Relaxed structures from a DFT study of an adatom of Hf on free-standing monolayer 1T-HfS2

They can include metastable forms and reference structures, such as a clean host or a free molecule. Learned potentials proposed many of the starting structures, and made any amorphous part.

A slab (Hf37S72, charge +2, net moment 2 μB), relaxed in HSE06:
109
Lattice="21.8967 0 0 -10.9484 18.9631 0 0 0 19" pbc="T T F"
S 0.025 4.193 7.527
S 3.704 4.222 7.539
S 1.837 7.364 7.543
S -0.001 10.532 7.536
S 3.664 10.527 7.538
S 9.146 13.645 7.542
S 1.827 13.698 7.536
S 5.49 13.691 7.543
S 7.332 16.843 7.527
S 1.819 1.043 7.581
S 20.101 1.038 7.566
S 5.474 1.057 7.596
S 9.122 1.064 7.595
S 12.77 1.075 7.594
S 16.415 1.094 7.564
S 7.314 4.213 7.601
S 10.954 4.22 7.622
S 14.559 4.238 7.586
S 18.211 4.201 7.567
S -1.829 7.36 7.555
S 5.498 7.366 7.57
S 9.14 7.367 7.613
S 12.772 7.369 7.624
S 16.403 7.367 7.597
S -3.66 10.534 7.563
S 7.319 10.521 7.572
S 10.958 10.524 7.604
S 14.588 10.532 7.599
S -5.484 13.702 7.583
S -1.833 13.7 7.555
S 12.77 13.694 7.6
S -7.31 16.863 7.596
S -3.66 16.861 7.581
S -0.005 16.866 7.561
S 3.66 16.867 7.553
S 10.955 16.866 7.583
Hf -1.819 3.232 8.843
Hf 7.236 18.921 8.834
Hf 1.947 3.203 8.907
Hf 9.15 15.674 8.909
Hf 3.668 0 9.021
Hf 5.521 3.158 9.038
Hf 9.122 3.161 9.043
Hf 16.29 3.239 8.962
Hf 7.308 6.325 9.04
Hf -3.65 6.364 9.004
Hf 0.025 6.356 8.983
Hf 3.673 6.354 9.005
Hf -5.47 9.5 9.009
Hf -1.82 9.497 8.971
Hf 1.831 9.494 8.96
Hf 5.482 9.477 8.989
Hf 9.125 9.471 9.042
Hf 12.772 9.483 9.047
Hf -7.285 12.644 9.022
Hf -3.646 12.648 8.998
Hf -0.003 12.644 8.97
Hf 3.642 12.63 8.96
Hf 7.283 12.605 9.007
Hf 10.976 12.602 9.043
Hf -9.113 15.789 9.022
Hf -5.471 15.802 9.022
Hf -1.828 15.797 8.997
Hf 1.813 15.791 8.968
Hf 5.455 15.763 8.983
Hf -10.923 18.949 9.006
Hf 3.61 18.943 9.002
Hf -3.645 18.951 9.019
Hf -0.015 18.952 9.005
Hf 12.721 3.157 9.071
Hf 10.94 6.326 9.073
Hf 14.575 6.369 9.073
S 3.633 2.129 10.438
S 14.622 2.101 10.445
S -1.813 5.226 10.391
S 16.441 5.248 10.448
S 1.835 5.261 10.395
S -3.63 8.427 10.435
S 0.007 8.425 10.407
S 3.642 8.44 10.42
S -5.461 11.591 10.448
S -1.812 11.582 10.415
S 1.829 11.587 10.399
S 5.46 11.589 10.421
S -3.642 14.746 10.44
S 0.012 14.743 10.413
S 3.655 14.746 10.407
S 7.309 14.745 10.396
S 10.92 14.756 10.441
S -1.819 17.898 10.445
S 1.835 17.894 10.432
S 5.516 17.922 10.387
S 7.3 2.096 10.473
S 10.944 2.085 10.481
S 18.258 2.097 10.511
S 0.064 2.217 10.502
S 5.465 5.272 10.45
S 9.116 5.262 10.485
S 12.779 5.264 10.494
S 7.285 8.436 10.457
S 10.949 8.437 10.487
S 14.615 8.443 10.484
S 9.115 11.594 10.453
S 12.783 11.594 10.477
S -7.303 14.754 10.46
S 9.058 17.807 10.503
S -9.148 17.925 10.469
S -5.479 17.912 10.458
Hf 20.151 1.012 11.473

A slab (Hf37S72, charge +2), relaxed in HSE06:
109
Lattice="21.8967 0 0 -10.9484 18.9631 0 0 0 19" pbc="T T F"
S 1.87 1.08 7.473
S 5.528 1.1 7.544
S 16.37 1.1 7.545
S 20.027 1.079 7.474
S 3.716 4.238 7.544
S 18.181 4.236 7.545
S 9.137 13.627 7.545
S 12.76 13.628 7.546
S 10.948 16.804 7.476
S 9.131 1.074 7.599
S 12.767 1.074 7.6
S 0 4.19 7.56
S 7.319 4.226 7.617
S 10.949 4.226 7.632
S 14.578 4.225 7.618
S -1.834 7.369 7.565
S 1.835 7.369 7.566
S 5.496 7.37 7.599
S 9.134 7.369 7.632
S 12.764 7.369 7.632
S 16.402 7.37 7.599
S -3.659 10.529 7.57
S 0 10.533 7.557
S 3.66 10.529 7.57
S 7.314 10.519 7.599
S 10.949 10.512 7.617
S 14.584 10.519 7.599
S -5.484 13.691 7.566
S -1.827 13.697 7.557
S 1.827 13.697 7.557
S 5.484 13.69 7.566
S -7.32 16.868 7.561
S -3.65 16.868 7.567
S 0 16.868 7.571
S 3.65 16.868 7.566
S 7.319 16.868 7.56
Hf 0.001 0.001 8.742
Hf 3.751 0.063 8.874
Hf 18.147 0.063 8.876
Hf 1.931 3.217 8.875
Hf 19.967 3.216 8.876
Hf 9.128 15.683 8.877
Hf 12.769 15.684 8.879
Hf 0 6.333 8.986
Hf -3.658 6.362 9.02
Hf 3.659 6.363 9.021
Hf -5.471 9.483 9.015
Hf -1.819 9.491 8.988
Hf 1.82 9.491 8.989
Hf 5.472 9.484 9.015
Hf -7.267 12.613 9.02
Hf -3.639 12.642 8.989
Hf 0 12.642 8.991
Hf 3.639 12.642 8.989
Hf 7.268 12.614 9.02
Hf -5.464 15.797 8.988
Hf -1.819 15.794 8.99
Hf 1.82 15.794 8.99
Hf 5.464 15.797 8.987
Hf -3.608 18.951 9.021
Hf 0 18.96 9.016
Hf 3.61 18.951 9.021
Hf 5.536 3.196 9.056
Hf 9.142 3.166 9.064
Hf 12.755 3.166 9.064
Hf 16.361 3.196 9.056
Hf 7.313 6.334 9.063
Hf 10.949 6.321 9.087
Hf 14.585 6.334 9.063
Hf 9.119 9.464 9.063
Hf 12.778 9.463 9.063
Hf 10.949 12.57 9.055
S 0 2.142 10.442
S 3.625 2.093 10.394
S 18.273 2.093 10.397
S -1.828 5.234 10.399
S 1.829 5.234 10.399
S -3.637 8.435 10.448
S 0 8.417 10.423
S 3.637 8.436 10.449
S -5.461 11.595 10.449
S -1.823 11.589 10.425
S 1.823 11.589 10.425
S 5.462 11.596 10.449
S 0 14.747 10.426
S -7.33 14.763 10.4
S -3.659 14.754 10.424
S 3.659 14.755 10.424
S 7.33 14.763 10.399
S 10.948 14.777 10.397
S -9.094 17.894 10.444
S -5.502 17.931 10.399
S -1.824 17.896 10.45
S 1.825 17.896 10.449
S 5.502 17.93 10.4
S 9.09 17.891 10.442
S 7.296 2.093 10.475
S 10.949 2.089 10.485
S 14.602 2.093 10.475
S 5.461 5.272 10.474
S 9.118 5.265 10.504
S 12.78 5.265 10.504
S 16.437 5.272 10.475
S 7.283 8.438 10.485
S 10.949 8.435 10.504
S 14.614 8.437 10.485
S 9.113 11.598 10.474
S 12.784 11.598 10.474
Hf 21.893 0 11.527

A slab (Hf37S72, charge +2), relaxed in HSE06:
109
Lattice="21.8967 0 0 -10.9484 18.9631 0 0 0 19" pbc="T T F"
S 0.041 4.199 7.528
S 3.705 4.209 7.543
S 1.835 7.366 7.532
S -0.004 10.535 7.536
S 3.662 10.528 7.523
S 1.823 13.7 7.536
S 5.487 13.692 7.532
S 9.156 13.65 7.544
S 7.333 16.829 7.529
S 1.83 1.034 7.587
S 20.095 1.041 7.573
S 5.475 1.052 7.616
S 9.12 1.063 7.62
S 12.769 1.079 7.617
S 16.424 1.101 7.576
S 7.318 4.207 7.611
S 10.955 4.217 7.647
S 14.54 4.248 7.597
S 18.207 4.19 7.576
S -1.832 7.362 7.561
S 5.503 7.362 7.562
S 9.147 7.362 7.62
S 12.775 7.368 7.647
S 16.399 7.366 7.617
S -3.665 10.539 7.576
S 7.325 10.517 7.562
S 10.964 10.522 7.611
S 14.588 10.534 7.62
S -5.486 13.708 7.608
S -1.839 13.704 7.569
S 12.776 13.696 7.616
S -7.307 16.861 7.618
S -3.665 16.861 7.608
S -0.011 16.868 7.576
S 3.657 16.869 7.562
S 10.968 16.862 7.587
Hf -1.803 3.261 8.819
Hf 7.223 18.895 8.82
Hf 1.943 3.171 8.921
Hf 9.174 15.696 8.922
Hf 3.646 0 9.032
Hf 21.88 0.01 9.045
Hf 5.515 3.158 9.044
Hf 16.257 3.256 8.953
Hf 3.671 6.343 8.993
Hf 7.304 6.327 9.04
Hf -3.65 6.379 9.016
Hf 0.04 6.367 8.99
Hf -5.472 9.511 9.024
Hf -1.816 9.502 8.971
Hf 1.839 9.494 8.954
Hf 5.484 9.476 8.975
Hf 9.121 9.475 9.04
Hf -0.003 12.644 8.973
Hf 3.646 12.624 8.955
Hf 7.292 12.613 8.994
Hf 10.971 12.609 9.045
Hf -7.291 12.655 9.045
Hf -3.648 12.652 9.017
Hf 5.454 15.746 8.991
Hf -9.125 15.806 9.032
Hf -1.833 15.797 9.017
Hf 1.812 15.786 8.971
Hf -3.657 18.95 9.045
Hf -0.024 18.947 9.024
Hf 3.599 18.935 9.016
Hf 9.112 3.161 9.066
Hf 12.704 3.156 9.103
Hf 10.934 6.33 9.093
Hf 14.568 6.384 9.103
Hf 12.767 9.492 9.066
Hf -5.478 15.805 9.056
S -1.806 5.224 10.387
S 1.844 5.278 10.39
S -3.625 8.427 10.446
S 0.012 8.432 10.408
S 3.646 8.442 10.406
S -1.808 11.58 10.422
S 1.832 11.584 10.395
S 5.461 11.585 10.406
S 0.016 14.739 10.422
S 3.652 14.737 10.408
S 7.299 14.728 10.391
S 1.839 17.889 10.446
S 5.521 17.916 10.387
S 3.63 2.13 10.457
S 7.294 2.101 10.492
S 10.941 2.081 10.507
S 14.639 2.103 10.457
S 18.346 2.05 10.525
S 0.08 2.255 10.512
S 16.447 5.234 10.457
S 5.463 5.277 10.452
S 9.11 5.266 10.499
S 12.777 5.265 10.517
S 7.281 8.438 10.453
S 10.943 8.441 10.499
S 14.617 8.448 10.507
S -5.459 11.589 10.467
S 9.11 11.594 10.452
S 12.776 11.597 10.492
S -3.639 14.744 10.464
S -7.311 14.756 10.482
S 10.919 14.755 10.457
S 9.036 17.767 10.512
S -9.161 17.932 10.493
S -5.486 17.917 10.482
S -1.818 17.897 10.468
Hf 20.232 0.962 11.477

A slab (Hf37S72, charge +1, net moment 3 μB), relaxed in HSE06:
109
Lattice="21.8967 0 0 -10.9484 18.9631 0 0 0 19" pbc="T T F"
S 1.818 1.052 7.579
S 5.468 1.056 7.582
S 9.123 1.054 7.576
S 12.778 1.055 7.581
S 16.43 1.052 7.578
S 20.072 1.054 7.611
S -0.005 4.209 7.579
S 3.664 4.223 7.563
S 7.298 4.215 7.579
S 10.949 4.215 7.578
S 14.583 4.223 7.562
S 18.252 4.209 7.578
S -1.825 7.362 7.588
S 1.824 7.369 7.582
S 5.475 7.374 7.579
S 9.123 7.375 7.581
S 12.772 7.374 7.578
S 16.423 7.369 7.581
S -3.648 10.532 7.576
S -0.001 10.532 7.576
S 3.65 10.535 7.576
S 7.3 10.535 7.579
S 10.947 10.535 7.579
S 14.597 10.535 7.575
S -5.477 13.699 7.576
S -1.825 13.696 7.574
S 1.827 13.698 7.576
S 5.479 13.7 7.582
S 9.123 13.678 7.563
S 12.768 13.7 7.582
S -7.31 16.863 7.589
S -3.653 16.857 7.576
S 0.003 16.857 7.576
S 3.661 16.862 7.588
S 7.301 16.864 7.579
S 10.946 16.863 7.579
Hf 16.366 3.193 8.949
Hf 9.124 15.736 8.95
Hf 3.665 0.003 9.019
Hf 14.583 0.003 9.018
Hf -1.825 3.192 8.99
Hf 1.881 3.193 8.951
Hf 5.494 3.159 9.023
Hf 9.124 3.164 9.007
Hf 12.752 3.159 9.022
Hf 0.01 6.333 9.018
Hf 3.658 6.34 9.023
Hf 7.302 6.323 9.016
Hf 10.944 6.323 9.015
Hf 14.589 6.34 9.022
Hf 18.237 6.333 9.017
Hf -5.474 9.488 9.006
Hf -1.825 9.484 9.008
Hf 1.825 9.488 9.006
Hf 5.476 9.48 9.007
Hf 9.123 9.477 9.016
Hf 12.771 9.48 9.007
Hf -7.293 12.639 9.007
Hf -3.647 12.644 9.006
Hf -0.002 12.643 9.006
Hf 3.644 12.639 9.006
Hf 7.286 12.625 9.023
Hf 10.96 12.625 9.023
Hf -5.472 15.801 9.009
Hf -1.825 15.8 9.006
Hf 1.822 15.801 9.008
Hf 5.469 15.789 9.018
Hf 12.778 15.788 9.019
Hf -10.922 18.948 8.99
Hf 7.272 18.948 8.989
Hf -3.644 18.96 9.007
Hf -0.006 18.96 9.006
S 3.648 2.119 10.439
S 7.304 2.103 10.447
S 10.944 2.103 10.447
S 14.599 2.119 10.438
S 1.834 5.261 10.439
S 5.474 5.268 10.447
S 9.124 5.266 10.447
S 12.773 5.268 10.446
S 16.413 5.261 10.438
S -3.65 8.426 10.446
S 0 8.427 10.446
S 3.648 8.434 10.447
S 7.297 8.429 10.447
S 10.95 8.429 10.447
S 14.599 8.434 10.446
S -5.473 11.589 10.441
S -1.825 11.588 10.44
S 1.824 11.589 10.442
S 5.468 11.587 10.447
S 9.123 11.588 10.448
S 12.779 11.586 10.447
S -7.301 14.75 10.447
S -3.65 14.75 10.441
S 0.001 14.75 10.441
S 3.651 14.75 10.447
S 7.309 14.745 10.439
S 10.938 14.745 10.439
S -5.476 17.911 10.447
S -1.825 17.909 10.442
S 1.826 17.911 10.446
S 0.095 2.162 10.534
S 18.151 2.163 10.535
S -1.825 5.249 10.461
S 9.124 17.8 10.535
S -9.14 17.919 10.462
S 5.49 17.92 10.461
Hf 20.071 1.054 11.438

A slab (Hf37S72, charge +1, net moment 1 μB), relaxed in HSE06:
109
Lattice="21.8967 0 0 -10.9484 18.9631 0 0 0 19" pbc="T T F"
S 1.81 1.06 7.589
S 5.466 1.058 7.595
S 9.123 1.056 7.588
S 12.778 1.058 7.591
S 16.425 1.06 7.58
S 20.08 1.06 7.563
S -0.003 4.199 7.59
S 3.672 4.228 7.575
S 7.3 4.217 7.595
S 10.949 4.217 7.594
S 14.583 4.222 7.575
S 18.246 4.207 7.595
S -1.824 7.359 7.6
S 1.824 7.366 7.596
S 5.476 7.375 7.596
S 9.124 7.375 7.599
S 12.772 7.373 7.595
S 16.424 7.368 7.594
S -3.649 10.531 7.587
S -0.001 10.531 7.587
S 3.651 10.534 7.589
S 7.301 10.535 7.594
S 10.946 10.536 7.595
S 14.597 10.535 7.588
S -5.478 13.699 7.587
S -1.825 13.696 7.584
S 1.827 13.699 7.586
S 5.48 13.699 7.592
S 9.122 13.68 7.576
S 12.767 13.701 7.594
S -7.313 16.865 7.599
S -3.654 16.858 7.586
S 0.004 16.857 7.586
S 3.66 16.863 7.593
S 7.305 16.856 7.581
S 10.94 16.859 7.594
Hf 3.663 0.001 9.03
Hf 14.594 0 9.022
Hf 18.25 0.003 8.968
Hf -1.829 3.175 8.978
Hf 1.9 3.205 8.956
Hf 5.504 3.159 9.039
Hf 9.128 3.163 9.022
Hf 12.754 3.159 9.034
Hf 16.362 3.184 8.968
Hf 0.007 6.333 9.031
Hf 3.662 6.349 9.04
Hf 7.306 6.326 9.035
Hf 10.948 6.325 9.033
Hf 14.591 6.337 9.037
Hf 18.238 6.331 9.034
Hf -5.476 9.486 9.019
Hf -1.826 9.484 9.019
Hf 1.824 9.491 9.017
Hf 5.478 9.485 9.023
Hf 9.126 9.48 9.033
Hf 12.772 9.481 9.021
Hf -7.296 12.639 9.019
Hf -3.648 12.643 9.016
Hf -0.002 12.644 9.016
Hf 3.646 12.644 9.016
Hf 7.287 12.627 9.034
Hf 10.958 12.629 9.037
Hf 9.113 15.738 8.968
Hf -5.473 15.801 9.018
Hf -1.824 15.801 9.015
Hf 1.824 15.802 9.019
Hf 5.472 15.8 9.022
Hf 12.777 15.791 9.032
Hf -10.938 18.953 8.976
Hf -3.642 18.958 9.016
Hf 0 18.96 9.016
S -3.651 14.751 10.45
S 0.001 14.75 10.45
S 3.645 2.12 10.45
S 7.305 2.101 10.462
S 10.946 2.102 10.46
S 14.599 2.113 10.451
S 0.091 2.159 10.544
S -1.826 5.234 10.464
S 1.833 5.258 10.451
S 5.475 5.268 10.463
S 9.125 5.265 10.463
S 12.774 5.266 10.463
S 16.414 5.262 10.452
S -3.649 8.426 10.459
S 0 8.423 10.458
S 3.647 8.437 10.463
S 7.297 8.431 10.464
S 10.952 8.43 10.463
S 14.6 8.435 10.461
S -5.473 11.59 10.452
S -1.825 11.588 10.45
S 1.823 11.59 10.451
S 5.468 11.59 10.461
S 9.122 11.591 10.463
S 12.779 11.588 10.46
S 7.304 14.749 10.452
S 10.939 14.745 10.452
S -7.301 14.752 10.458
S 3.654 14.754 10.454
S -9.154 17.927 10.462
S -5.479 17.912 10.457
S -1.825 17.909 10.451
S 1.83 17.912 10.453
S 5.507 17.929 10.455
S 18.149 2.161 10.558
S 9.122 17.798 10.558
Hf 20.065 1.05 11.437

A slab (Hf37S72, net moment 2 μB), relaxed in HSE06:
109
Lattice="21.8967 0 0 -10.9484 18.9631 0 0 0 19" pbc="T T F"
S 20.071 1.054 7.529
S 9.124 1.048 7.646
S 3.656 4.218 7.633
S 7.298 4.212 7.641
S 10.952 4.212 7.641
S 14.593 4.217 7.634
S 5.472 7.374 7.64
S 9.124 7.375 7.64
S 12.777 7.374 7.641
S 3.645 10.539 7.646
S 7.299 10.539 7.641
S 10.949 10.538 7.642
S 14.604 10.538 7.646
S 9.124 13.689 7.634
S 5.462 1.049 7.652
S 12.787 1.05 7.654
S 1.803 1.056 7.657
S 16.445 1.056 7.658
S -0.009 4.194 7.657
S 18.256 4.194 7.657
S -1.825 7.358 7.664
S 1.815 7.366 7.653
S 16.433 7.366 7.653
S -3.644 10.532 7.655
S -0.005 10.532 7.655
S -5.475 13.702 7.655
S -1.825 13.696 7.655
S 1.826 13.703 7.655
S 5.478 13.71 7.654
S 12.77 13.709 7.653
S -7.314 16.865 7.663
S -3.655 16.854 7.655
S 0.006 16.854 7.655
S 3.665 16.865 7.665
S 7.312 16.875 7.659
S 10.935 16.874 7.657
Hf 1.849 3.175 9.03
Hf 16.402 3.173 9.032
Hf 9.124 15.774 9.031
Hf 3.623 0.007 9.093
Hf 7.293 0 9.079
Hf 10.955 0 9.08
Hf 14.625 0.008 9.095
Hf 18.323 0.045 9.075
Hf 21.823 0.043 9.072
Hf 20.072 3.074 9.074
Hf 5.479 3.154 9.081
Hf 9.125 3.16 9.068
Hf 12.771 3.155 9.082
Hf -0.007 6.295 9.093
Hf 3.647 6.328 9.081
Hf 7.299 6.321 9.073
Hf 10.95 6.321 9.073
Hf 14.602 6.326 9.082
Hf 18.255 6.294 9.094
Hf -5.47 9.476 9.081
Hf -1.825 9.471 9.094
Hf 1.821 9.477 9.079
Hf 5.473 9.482 9.067
Hf 9.124 9.482 9.073
Hf 12.775 9.481 9.068
Hf -7.301 12.648 9.08
Hf -3.651 12.642 9.087
Hf 0.002 12.642 9.087
Hf 3.652 12.649 9.08
Hf 7.291 12.641 9.083
Hf 10.956 12.641 9.083
Hf -5.483 15.808 9.093
Hf -1.824 15.804 9.087
Hf 1.834 15.808 9.094
Hf 5.494 15.824 9.095
Hf 12.754 15.822 9.093
S 3.656 2.118 10.513
S 7.303 2.108 10.511
S 10.945 2.108 10.512
S 14.592 2.118 10.515
S -1.825 5.219 10.529
S 1.838 5.267 10.513
S 5.476 5.269 10.508
S 9.124 5.267 10.505
S 12.772 5.269 10.509
S 16.411 5.268 10.515
S -3.651 8.418 10.52
S 0.002 8.418 10.519
S 3.652 8.431 10.511
S 7.298 8.429 10.505
S 10.949 8.429 10.505
S 14.595 8.431 10.512
S -5.477 11.587 10.514
S -1.824 11.586 10.52
S 1.828 11.587 10.514
S 5.473 11.585 10.512
S 9.124 11.587 10.509
S 12.775 11.585 10.512
S 7.306 14.739 10.515
S 10.943 14.739 10.514
S -7.309 14.753 10.519
S -3.651 14.751 10.519
S 0.002 14.751 10.52
S 3.66 14.753 10.52
S -9.165 17.934 10.528
S -5.482 17.917 10.519
S -1.825 17.914 10.514
S 1.833 17.917 10.52
S 5.517 17.935 10.53
S 0.124 2.178 10.639
S 18.126 2.178 10.642
S 9.125 17.769 10.641
Hf 20.074 1.054 11.471

A slab (Hf37S72), relaxed in HSE06:
109
Lattice="21.8967 0 0 -10.9484 18.9631 0 0 0 19" pbc="T T F"
S 7.266 16.875 7.536
S 1.814 1.085 7.639
S 5.455 1.069 7.621
S 9.108 1.06 7.579
S 12.762 1.06 7.551
S 16.451 1.052 7.58
S 7.273 4.229 7.624
S 10.935 4.224 7.578
S 14.617 4.212 7.591
S 9.1 7.383 7.62
S 12.777 7.374 7.591
S 16.44 7.365 7.627
S -3.634 10.527 7.633
S 7.267 10.529 7.638
S 10.933 10.537 7.604
S 14.604 10.528 7.599
S -5.465 13.695 7.6
S -1.807 13.686 7.628
S 9.08 13.676 7.602
S 12.762 13.703 7.603
S 0.011 16.841 7.592
S 3.664 16.832 7.581
S -7.308 16.869 7.606
S -3.647 16.854 7.593
S 10.944 16.905 7.602
S 20.063 1.06 7.658
S -0.005 4.212 7.689
S 3.628 4.226 7.671
S 18.258 4.205 7.651
S -1.82 7.368 7.67
S 1.819 7.378 7.692
S 5.453 7.388 7.67
S 0.008 10.536 7.671
S 3.648 10.541 7.69
S 1.838 13.692 7.653
S 5.464 13.701 7.658
Hf 9.149 15.788 8.857
Hf 7.311 0.004 9.02
Hf 10.971 -0.002 8.998
Hf 0.015 0.068 9.034
Hf 12.786 3.142 8.997
Hf 16.412 3.104 9.044
Hf 9.132 3.156 9.017
Hf 10.951 6.309 9.018
Hf 14.6 6.298 9.039
Hf 12.776 9.463 9.023
Hf -7.289 12.637 9.014
Hf 7.248 12.595 9.033
Hf -5.457 15.81 9.024
Hf -1.804 15.812 9.041
Hf 1.868 15.84 9.046
Hf 3.675 18.948 8.95
Hf 3.656 0 9.068
Hf 20.038 3.135 9.093
Hf 1.825 3.183 9.116
Hf 5.48 3.158 9.075
Hf -0.018 6.32 9.114
Hf 3.644 6.325 9.114
Hf 7.304 6.318 9.074
Hf 18.235 6.303 9.095
Hf -1.826 9.482 9.092
Hf 1.817 9.498 9.114
Hf 5.455 9.471 9.116
Hf 9.128 9.476 9.067
Hf 16.425 9.473 9.05
Hf -3.64 12.645 9.051
Hf 10.962 12.621 9.053
Hf 0.009 12.662 9.096
Hf 3.655 12.685 9.093
Hf -9.099 15.802 9.054
Hf 5.545 15.863 9.1
Hf 7.283 18.872 9.101
S 10.952 2.106 10.438
S 12.764 5.26 10.45
S 10.909 14.772 10.425
S -0.013 2.078 10.541
S 3.656 2.097 10.516
S 7.314 2.1 10.473
S 14.564 2.112 10.451
S 18.223 2.061 10.529
S 16.399 5.248 10.488
S -1.842 5.253 10.536
S 5.484 5.262 10.519
S 9.138 5.259 10.472
S -3.667 8.432 10.51
S -0.011 8.435 10.543
S 7.312 8.428 10.515
S 10.961 8.421 10.468
S 14.587 8.426 10.467
S -5.487 11.596 10.47
S -1.837 11.602 10.511
S 1.829 11.611 10.537
S 5.494 11.615 10.541
S 9.135 11.584 10.473
S 12.777 11.59 10.462
S -7.298 14.745 10.463
S -3.653 14.76 10.469
S 0.006 14.779 10.489
S 3.678 14.794 10.529
S -9.114 17.902 10.474
S -5.462 17.903 10.47
S -1.823 17.922 10.451
S 1.804 17.937 10.452
S 1.819 5.266 10.556
S 3.648 8.434 10.555
S 7.396 14.694 10.59
S 9.22 17.853 10.59
S 5.286 18.019 10.57
Hf 7.21 16.908 11.464

A slab (Hf37S72), relaxed in HSE06:
109
Lattice="21.8967 0 0 -10.9484 18.9631 0 0 0 19" pbc="T T F"
S 20.073 1.054 7.527
S 9.124 1.048 7.647
S -0.009 4.2 7.65
S 3.655 4.22 7.635
S 7.297 4.213 7.644
S 10.952 4.213 7.644
S 14.597 4.217 7.635
S 18.254 4.201 7.649
S 5.472 7.375 7.646
S 9.124 7.376 7.646
S 12.776 7.374 7.645
S 7.299 10.538 7.648
S 10.949 10.538 7.648
S 9.123 13.686 7.639
S 1.801 1.058 7.658
S 5.46 1.051 7.654
S 12.786 1.05 7.653
S 16.441 1.057 7.653
S -1.824 7.361 7.663
S 1.816 7.367 7.656
S 16.432 7.368 7.654
S -3.644 10.533 7.658
S -0.005 10.533 7.658
S 3.645 10.539 7.651
S 14.602 10.539 7.65
S -5.476 13.703 7.659
S -1.825 13.696 7.658
S 1.826 13.702 7.659
S 5.478 13.708 7.66
S 12.769 13.709 7.659
S -7.315 16.865 7.667
S -3.656 16.854 7.657
S 0.006 16.854 7.657
S 3.665 16.863 7.665
S 7.311 16.872 7.658
S 10.933 16.873 7.662
Hf 1.847 3.18 9.029
Hf 16.41 3.172 9.037
Hf 9.121 15.766 9.032
Hf 3.624 0.01 9.097
Hf 7.293 0.001 9.081
Hf 10.956 0.002 9.081
Hf 14.626 0.01 9.093
Hf 18.318 0.043 9.061
Hf 21.83 0.039 9.069
Hf 20.071 3.075 9.064
Hf 5.478 3.155 9.085
Hf 9.126 3.16 9.07
Hf 12.776 3.155 9.082
Hf -0.01 6.294 9.092
Hf 3.646 6.328 9.086
Hf 7.299 6.319 9.078
Hf 10.951 6.319 9.077
Hf 14.605 6.323 9.083
Hf 18.256 6.292 9.09
Hf -5.47 9.474 9.083
Hf -1.826 9.471 9.097
Hf 1.819 9.476 9.083
Hf 5.473 9.481 9.074
Hf 9.125 9.48 9.08
Hf 12.776 9.479 9.073
Hf -7.3 12.647 9.084
Hf -3.651 12.642 9.09
Hf 0.001 12.642 9.09
Hf 3.65 12.648 9.084
Hf 7.29 12.638 9.091
Hf 10.958 12.638 9.091
Hf -5.484 15.81 9.096
Hf -1.825 15.806 9.089
Hf 1.833 15.81 9.096
Hf 5.491 15.823 9.098
Hf 12.755 15.821 9.1
S 3.655 2.12 10.515
S 7.303 2.108 10.513
S 10.946 2.109 10.512
S 14.593 2.116 10.515
S -1.826 5.217 10.527
S 1.834 5.266 10.516
S 5.475 5.269 10.512
S 9.125 5.266 10.509
S 12.774 5.268 10.511
S 16.415 5.267 10.516
S -3.651 8.416 10.52
S 0.001 8.416 10.521
S 3.651 8.431 10.517
S 7.298 8.428 10.511
S 10.951 8.427 10.51
S 14.597 8.43 10.515
S -5.477 11.587 10.517
S -1.825 11.587 10.523
S 1.827 11.587 10.518
S 5.472 11.585 10.518
S 9.124 11.587 10.516
S 12.776 11.584 10.518
S 7.307 14.742 10.519
S 10.94 14.74 10.52
S -7.309 14.754 10.524
S -3.652 14.752 10.522
S 0.002 14.752 10.522
S 3.659 14.754 10.523
S -9.166 17.936 10.53
S -5.482 17.918 10.522
S -1.825 17.915 10.515
S 1.833 17.918 10.52
S 5.517 17.937 10.527
S 0.116 2.18 10.636
S 18.132 2.174 10.638
S 9.119 17.776 10.641
Hf 20.075 1.053 11.473
